PET-OMAD-S (machine-learned potential) run on Zr7PtSi8 (Cm) finished: lowest q = 0 optical phonon frequency ν_opt (minus sign if imaginary) = -72.63 cm^-1
DFT (LDA) run on carbon disulfide (No. 136), at 3 GPa finished: lowest q = 0 optical phonon frequency ν_opt (minus sign if imaginary) = 86.67 cm^-1
PET-MAD-S 1.6 (machine-learned potential) run on BaSeI (No. 71) finished: lowest q = 0 optical phonon frequency ν_opt (minus sign if imaginary) = 40.66 cm^-1
SevenNet-0 (machine-learned potential) run on SrCu2F6 (C2/m) finished: lowest q = 0 optical phonon frequency ν_opt (minus sign if imaginary) = 63.34 cm^-1
SevenNet-l3i5 (machine-learned potential) run on IrNaCs2Cl6 (No. 225) finished: lowest q = 0 optical phonon frequency ν_opt (minus sign if imaginary) = 29.67 cm^-1
DFT-PBEsol run on FeNiCu2 (I-4m2) finished: lowest q = 0 optical phonon frequency ν_opt (minus sign if imaginary) = 195.6 cm^-1
DFT-PBEsol run on alpha-sodium monouranate, shear strain of +3% between the [100] and [010] directions finished: lowest q = 0 optical phonon frequency ν_opt (minus sign if imaginary) = 55.65 cm^-1, ⟨ε∞⟩ = 3.835, zero-frequency electronic refractive index (directional average) = 1.958
DFT-PBEsol run on Pt5Co (No. 123) finished: lowest q = 0 optical phonon frequency ν_opt (minus sign if imaginary) = 58.42 cm^-1
DFT-PBEsol run on hafnium silicon selenide (No. 129) finished: lowest q = 0 optical phonon frequency ν_opt (minus sign if imaginary) = 96.60 cm^-1
MACE-MPA-0 (machine-learned potential) run on Ta2ZrSi2 (No. 127) finished: lowest q = 0 optical phonon frequency ν_opt (minus sign if imaginary) = 79.72 cm^-1
r2SCAN+D3(BJ) run on Ga2TeSe (No. 186), +1.6% biaxial strain parallel to (0001), zero out-of-plane strain finished: lowest q = 0 optical phonon frequency ν_opt (minus sign if imaginary) = 15.93 cm^-1
SevenNet-0 (machine-learned potential) run on Ni2Pt3GeSi4 (No. 38) (remark: doubtful: it relaxed to a cell whose proportions differ from the given one's by over 8%) finished: lowest q = 0 optical phonon frequency ν_opt (minus sign if imaginary) = -46.37 cm^-1